Calculated properties

## the gas-phase protolysis RhF6 + CH3CH2OH → Rh(CH3CH2O)F5 + HF
ωB97X-D3(BJ) results
new H–F bond length in the second product: 0.93 Å
Mayer bond order (MBO) of the newly formed H–F bond in the second product: 0.97

## post-reaction complex of the gas-phase protolysis HfH₂F₂ + H₂ → HfH₃F + HF, spin singlet
ωB97X-D3(BJ) results
distance between the H and F atoms that become bonded in the reaction: 0.94 Å
MBO(H–F) for the bond formed during the reaction: 0.92

## the product complex of the gas-phase protolysis SiF2(NH2)2 + NH3 → SiF(NH2)3 + HF, singlet
ωB97X-D3(BJ) results
distance between the H and F atoms that become bonded in the reaction: 0.97 Å
MBO(H–F) for the bond formed during the reaction: 0.85

## transition state for conversion of Ti(CH₃O)F₃ and CH₃OH into Ti(CH₃O)₂F₂ and HF by homogeneous vapor-phase protonolysis, S = 0 pathway
ωB97X-D3(BJ) results
length of the forming H–F bond: 1.13 Å
Mayer bond order (MBO) of the H–F bond being formed: 0.52

## the reactant complex of the gas-phase protolysis RuF5 + HN(CH3)2 → Ru(N(CH3)2)F4 + HF, quartet
ωB97X-D3(BJ) results
distance between the H and F atoms that become bonded in the reaction: 2.45 Å
MBO(H–F) for the bond formed during the reaction: 0.00

## gas-phase complex formed between GaF₃ and CH₃CH(CH₃)OH before protolysis releases HF and leaves Ga(CH₃CH(CH₃)O)F₂, spin singlet
ωB97X-D3(BJ) results
distance between the H and F atoms that become bonded in the reaction: 2.60 Å
MBO(H–F) for the bond formed during the reaction: 0.00

## reactant adduct in the vapor-phase protolysis step Ti(OH)F₃ + H₂O → Ti(OH)₂F₂ + HF, spin singlet
ωB97X-D3(BJ) results
distance between the H and F atoms that become bonded in the reaction: 2.46 Å
MBO(H–F) for the bond formed during the reaction: 0.00

## gas-phase silylation TS for MoOF₄ + SiHCl₃ → MoO(SiCl₃)F₃ + HF, S = 0 pathway
ωB97X-V results
length of the forming H–F bond: 1.23 Å
Mayer bond order (MBO) of the H–F bond being formed: 0.36